Task: estimate the DFT (PBEsol) result for CoSi (space group P213) (B20 structure, in shear on (001) along [010], other stresses relaxed) (remark: the same calculation in r2SCAN missed its lab check).
Answer: theoretical shear strength at the first true-stress peak 16.0 GPa

Task: estimate the HSE06 on r²SCAN geometries result for barium difluoride (space group No. 225) (fluorite, sheared on the (001) plane in the [100] direction, all other stresses relaxed to zero) (remark: the same calculation in r2SCAN missed its lab check; in r2SCAN an instability sets in before the peak).
Answer: τ$_{ideal}$ (est. at r2SCAN γ$_{peak}$) 8.32 GPa

Task: estimate the HSE06 on r²SCAN geometries result for an ordered alloy with Bi on 1 of 8 N sites in AlN (space group P63mc) (wurtzite structure, neutral Al8N7Bi cell of symmetry P3m1, in shear on (10-10) along [-12-10], other stresses relaxed) (remark: not checked against measurements; earlier instabilities weren't tested).
Answer: τ$_{ideal}$ (est. at r2SCAN γ$_{peak}$) 8.72 GPa

Q: What does RPBE give for pentatungsten trisilicide (space group No. 140) (W$_5$Si$_3$ prototype, fully relaxed shear in the (110)[1$\bar{1}$1] slip system) (remark: the same calculation in r2SCAN missed its lab check)?
A: The theoretical shear strength at the first true-stress peak is 16.6 GPa.